DFT (PBE) gives orthorhombic CrVO4 [No. 63] ([001] axis strained uniaxially by -1%) a magnetic moment per atom of 0.50 μB per atom.